{"formula": "SnSr4As", "sg": "Cmcm", "xc": "r2SCAN+SOC", "formation energy [eV atom⁻¹]": -0.82}
{"formula": "CuZrY", "sg": "P4/nmm", "xc": "MACE-MPA-0 (machine-learned potential)", "formation energy [eV atom⁻¹]": -0.09}
{"formula": "Heusler Pd2MnGe", "sg": "Fm-3m", "xc": "hybrid DFT (HSE06)", "formation energy [eV atom⁻¹]": -0.62}
{"formula": "NbTi2CN2", "sg": "Amm2", "xc": "DFT (r2SCAN)", "formation energy [eV atom⁻¹]": -1.03}
{"formula": "SnHgCuAuS4", "sg": "I-4", "xc": "hybrid DFT (HSE06)", "formation energy [eV atom⁻¹]": -0.28}
{"formula": "PbB2HfSe6", "sg": "R-3", "xc": "SCAN+rVV10", "formation energy [eV atom⁻¹]": -0.49}
{"formula": "RbCu3SSe", "sg": "P3m1", "xc": "rSCAN", "formation energy [eV atom⁻¹]": -0.55}
{"formula": "Ga3P2As", "sg": "Imm2", "xc": "MS0", "formation energy [eV atom⁻¹]": -0.41}
{"formula": "NbTiHfGe", "sg": "P4mm", "xc": "RPA@r2SCAN", "formation energy [eV atom⁻¹]": -0.35}
{"formula": "NiHfSrAs2", "sg": "I-4m2", "xc": "DFT-PBEsol", "formation energy [eV atom⁻¹]": -0.88}
{"formula": "Al2Ga5InP8", "sg": "R3m", "xc": "DFT (LDA)", "remark": "doubtful: it includes the strain energy of another functional's geometry", "formation energy [eV atom⁻¹]": -0.43}
{"formula": "GaNiBa", "sg": "P-6m2", "xc": "hybrid DFT (HSE06)", "remark": "doubtful: it includes the strain energy of another functional's geometry", "formation energy [eV atom⁻¹]": -0.18}